DFT results

formula	space group	case	method	remark	distance from the Ta atom to its nearest neighbour, O (charge -2) [Å]	displacement of the Ta atom from the lattice site (charge -2) [Å]	distance from the Ta atom to its nearest neighbour, O (charge -3) [Å]	displacement of the Ta atom from the lattice site (charge -3) [Å]
HfZrO4	Cmmm	Ta on Zr's site	r2SCAN	this charge state isn't settled	2.00	0.24	1.98	0.26